Computed values

V_O defect in the vicinity of the polar-face 4H-SiC/nitrided SiO₂ interface, nitrided SiO₂/4H-SiC(0001) interface 1 (Si face), 3.0 Å into the a-SiO₂, site coordinated by 2 Si
functional: r2SCAN
remark: one site in one model; shallow levels aren't counted; a lower state of another sort isn't counted
favoured charge state with the Fermi energy at the 4H-SiC VBM: 2 e
q at EF = E_CBM (4H-SiC): 0.00 e